First-principles data

dielectric-dependent range-separated hybrid r2SCAN gives CN_Te defect in free-standing single-layer 2H-MoTe2 a thermodynamically stable charge state with the Fermi level at mid-gap of 1 e, a most positive stable charge state of 1 e and a minimum stable defect charge q_min of -1 e.

hybrid DFT (HSE06) predicts that Cr substitution at W paired with a neighbouring H adatom, free-standing 2D 2H-WSe2 has a thermodynamically stable charge state with the Fermi level at mid-gap of 0.00 e, a most positive stable charge state of 0.00 e and a minimum stable defect charge q_min of -1 e.

hybrid DFT (HSE06) gives substitutional Sn on the S site in freestanding 2H-MoS2 monolayer a thermodynamically stable charge state with the Fermi level at mid-gap of 0.00 e, a most positive stable charge state of 1 e and a minimum stable defect charge q_min of -1 e.

dielectric-dependent range-separated hybrid r2SCAN gives isolated yttrium adatom on an unsupported 2H-WS2 monolayer (remark: a further charge may be stable) a thermodynamically stable charge state with the Fermi level at mid-gap of 1 e, a most positive stable charge state of 2 e and a minimum stable defect charge q_min of 0.00 e.